Computed values

* amorphous InGaZnO4 of low density (5.24 g/cm³), O atom (bonded to 1 In and 2 Ga; 3.18 Å from the defect) at an O vacancy (charge 0; the missing O was bonded to 2 Ga and 1 Zn; nearest metals Zn at 1.4 Å, Ga at 1.7 Å, Ga at 2.8 Å, Ga at 3.6 Å and In at 3.7 Å): r2SCAN (remark: such values missed their lab check; a learned potential made the glass) C_Q(¹⁷O) 4.73 MHz, electric field gradient asymmetry parameter 0.56